Task: estimate the DFT-r2SCAN result for a Fe substitutional on Zr in PbZrO3 (Pbam).
Answer: net atomic charge of Fe from Bader analysis, defect charge state -4 1.22 e

Task: estimate the DFT-r2SCAN result for Fe on Zn's site in Zn4SeS3 (P-43m) (an ordered alloy).
Answer: net atomic charge of Fe from Bader analysis, defect charge state +1 1.26 e, net atomic charge of Fe from Bader analysis, defect charge state 0 1.06 e and net atomic charge of Fe from Bader analysis, defect charge state -1 0.71 e

Task: estimate the DFT-r2SCAN result for Fe at an interstitial site in Pb2ZrTiO6 (R3m) (remark: this charge state isn't settled).
Answer: net atomic charge of Fe from Bader analysis, defect charge state +2 1.17 e and net atomic charge of Fe from Bader analysis, defect charge state +1 1.01 e